DFT results

According to PBEsol on r2SCAN+rVV10 geometries, a zero-bias junction of FE Hf<sub>0.5</sub>Zr<sub>0.5</sub>O<sub>2</sub>(001) (Pca2_1) with O-terminated RuO<sub>2</sub>(100) on both sides (8 cation planes thick, ordered alloy, rutile RuO2 strained to fit the film, abrupt single-domain model, polarization counted from cubic fluorite, with 1/2 O removed and 1/2 F added for each outermost cation at its top interface, polarized away from the top interface) (remark: not checked against measurements; an energy is sensitive to spin; the reference film became distorted at an interface; includes any change in the interface's reconstruction) has an energy change from the stoichiometric interface (relative to O2 and F2 at 0 K, uncorrected) of -1.56 eV per O replaced.